First-principles data

With r²SCAN+rVV10, we obtain for a single layer of SnS-type SnSe (ε_xx = ε_yy = -2%, geometry optimized from a polar structure) (remark: not checked against measurements) an armchair component of the 2D stress (tension taken as positive) of -0.80 N/m and an in-plane 2D stress along zigzag (negative if compressive) of -1.24 N/m.